We ran r2SCAN on CuGeAsTe (space group Pmn2₁) and found that its shear modulus G is 30 GPa and its E is 78 GPa.

When rutile GeO₂ is calculated with LDA, the shear modulus G is 141 GPa and the E is 357 GPa. When GeO2 (P42/mnm) is measured, the shear modulus is 150 GPa (tetragonal) and the Young's modulus is 378 GPa (tetragonal, isotropic average).

We ran r2SCAN on Zn2HfO4 (space group P4122) and found that its shear modulus G is 60 GPa and its E is 161 GPa.

We ran r²SCAN+U on monoclinic Mo₃Gd₂O₁₂ and found that its shear modulus G is 33 GPa and its E is 86 GPa.

We ran r²SCAN+rVV10 on YMnSi (space group P4/nmm) and found that its shear modulus G is 67 GPa and its E is 160 GPa.

When BiCa₄Br₅ (space group Cmmm) is calculated with r²SCAN+rVV10, the shear modulus G is 13 GPa and the E is 35 GPa.

We ran r2SCAN on Ti5In2C3 (space group R-3m) and found that its shear modulus G is 116 GPa and its E is 276 GPa.

We ran r2SCAN on Fe₅B₂P (space group I4/mcm) and found that its shear modulus G is 123 GPa and its E is 308 GPa.